monoclinic LaSbSiO6 in P2_1/m by HSE06 → theoretical direct gap Eg^dir 4.40 eV, theoretical SOC-corrected band gap 4.36 eV, volumetric mass density 4.86 g/cm^3, energy relative to competing phases 93 meV atom⁻¹
cubic Ca6CBi2 in Fm-3m, temperature: 900, bands: hse06, carriers: electrons, doping: 19 by strained cells' levels (r2SCAN, without spin-orbit coupling) → electron DP constant 3.1 eV
CuAl3SiAs4Te in P1 by DD-RSH-CAM with spin-orbit coupling → theoretical smallest vertical gap relative to the band gap Eg, both from DD-RSH-CAM 0.52 eV
NiPt7Si4 in P-42m by r²SCAN → bulk modulus B 218 GPa